Computed values

Calculations on the CH3CH(CH3)N/Ni(111) adsorption system with rev-vdW-DF2 yield a shortest bond from adsorbate N to surface Ni of 1.83 Å, a C-C bond length within the adsorbate of 1.53 Å and a C-N bond length within the adsorbate of 1.47 Å. Calculations on SiClOCH(CH2N(CH3)2)(CH3)(ad) on the (100) face of delta-phase Ni2Si ending in a layer of Ni (b axis shortest, c axis longest) with rev-vdW-DF2 yield a shortest bond from adsorbate N to surface Ni of 2.06 Å, a shortest bond from adsorbate Si to surface Ni of 2.23 Å, a C-C bond length within the adsorbate of 1.52 Å, a longest C-N bond length within the adsorbate of 1.50 Å, a C-O bond length within the adsorbate of 1.44 Å and a O-Si bond length within the adsorbate of 1.66 Å. With r2SCAN+rVV10, we obtain for NH3 adsorbed on bare NiO(100) (coverage 0.73 per nm², intact) (remark: no Hubbard U) a shortest bond from adsorbate N to surface Ni of 2.05 Å and a largest change in N-H bond length on adsorption of 0.002 Å. Calculations on atomic N adsorbed on Al/Ni-terminated NiAl(110) with rev-vdW-DF2 yield a shortest bond from adsorbate N to surface Ni of 1.88 Å and a shortest bond from adsorbate N to surface Al of 1.95 Å.